First-principles data

When the reaction HCOOH* → HCO* + OH* on Ru(10-15) precovered with 2.4 Me-amd per nm² (1.69 nm² cell, Me-amd: N,N'-dimethylacetamidinate) is calculated with harmonic transition-state theory on r²SCAN+rVV10//rev-vdW-DF2 (remark: the same calculation in rev-vdW-DF2 missed its lab check on clean surfaces' barriers; an adsorbed state may be short-lived), the common logarithm of the rate constant of the back reaction in s⁻¹ per site, at 300 °C and unit coverages is -1.5.